Computed values

HSE06 on r²SCAN geometries predicts that an O atom (bonded to 3 Ga; 3.08 Å from the defect) at interstitial H (charge -1; as H on metal; nearest metals Ga at 1.6 Å, Zn at 1.9 Å, Ga at 3.0 Å, Ga at 3.3 Å and Ga at 3.6 Å) in Ga-Zn-O in the amorphous phase (Ga:Zn at. ratio 2:1) (remark: such values missed their lab check; a learned potential made the glass; usually not the lowest form at this charge; includes a lasting rearrangement of the glass) has a quadrupole coupling C_Q of ¹⁷O of 6.98 MHz.
HSE06 on r²SCAN geometries predicts that an O atom (bonded to 2 In and 2 Zn; 3.00 Å from the defect) at interstitial H (charge -1; as H on metal; nearest metals Zn at 1.7 Å, Zn at 1.8 Å, In at 2.9 Å, Zn at 3.0 Å and Zn at 3.2 Å) in In-Zn-O in the amorphous phase (In:Zn at. ratio 1:2) (remark: such values missed their lab check; a learned potential made the glass; usually not the lowest form at this charge) has a quadrupole coupling C_Q of ¹⁷O of 2.39 MHz.
DFT (r2SCAN) gives an O atom (bonded to 3 Ga; 3.02 Å from the defect) at an O vacancy (charge +2; the missing O was bonded to 3 Ga; nearest metals Ga at 1.8 Å, Ga at 2.0 Å, Ga at 2.4 Å, Ga at 3.2 Å and Ga at 3.2 Å) in amorphous Ga-Zn oxide (Ga:Zn = 5:1) (remark: such values missed their lab check; a learned potential made the glass; the sign means little, as η is near 1) a quadrupole coupling C_Q of ¹⁷O of 4.71 MHz and a field-gradient asymmetry η of 0.97.
HSE06 on r²SCAN geometries predicts that an O atom (bonded to 2 In and 2 Zn; 3.51 Å from the defect) at interstitial H (charge -1; as a hydroxyl; nearest metals Zn at 2.5 Å, Zn at 2.6 Å, In at 2.7 Å, In at 2.8 Å and In at 3.1 Å) in amorphous mixed oxide of indium, gallium and zinc in the atomic proportions 1:3:6 (remark: such values missed their lab check; a learned potential made the glass; metals trap two of the electrons, and in HSE06 such forms are almost never as stable as charge +1) has a quadrupole coupling C_Q of ¹⁷O of 3.45 MHz.
HSE06 on r²SCAN geometries gives an O atom (bonded to 3 In and 1 Zn; 2.85 Å from the defect) at an O vacancy (charge +2; the missing O was bonded to 1 In, 1 Ga and 1 Zn; nearest metals In at 2.2 Å, Ga at 2.5 Å, Zn at 2.7 Å, Zn at 2.7 Å and In at 3.5 Å) in amorphous mixed oxide of indium, gallium and zinc in the atomic proportions 3:2:1 (remark: such values missed their lab check; a learned potential made the glass) a quadrupole coupling C_Q of ¹⁷O of 3.43 MHz.
HSE06 on r²SCAN geometries predicts that an O atom (bonded to 3 In; 3.76 Å from the defect) at interstitial H (charge +1; as a hydroxyl; nearest metals In at 2.5 Å, In at 2.5 Å, In at 2.8 Å, In at 3.0 Å and In at 3.1 Å) in In-Ga-O in the amorphous phase (In:Ga at. ratio 2:1) (remark: such values missed their lab check; a learned potential made the glass) has a quadrupole coupling C_Q of ¹⁷O of 5.95 MHz.
HSE06 on r²SCAN geometries gives an O atom (neighbours Ga at 1.88 Å (which has 4 O), Ga at 1.93 Å (4 O), In at 2.15 Å (5 O); 2.35 Å from the defect) at interstitial H (charge -1; as H on metal; nearest metals Ga at 1.6 Å, Ga at 1.8 Å, Ga at 2.9 Å, Ga at 3.1 Å and In at 3.2 Å) in In-Ga-O in the amorphous phase (In:Ga at. ratio 1:2) (remark: such values missed their lab check; a learned potential made the glass; usually not the lowest form at this charge; includes a lasting rearrangement of the glass) a quadrupole coupling C_Q of ¹⁷O of 4.18 MHz and a field-gradient asymmetry η of 0.46.
DFT (r2SCAN) predicts that an O atom (bonded to 4 Zn; 2.55 Å from the defect) at an O vacancy (charge +2; the missing O was bonded to 1 In and 3 Zn; nearest metals Zn at 2.4 Å, Zn at 2.5 Å, Zn at 2.7 Å, Zn at 3.1 Å and In at 3.1 Å) in amorphous In-Zn oxide (In:Zn = 1:5) (remark: such values missed their lab check; a learned potential made the glass; includes a lasting rearrangement of the glass) has a quadrupole coupling C_Q of ¹⁷O of -2.23 MHz and a field-gradient asymmetry η of 0.58.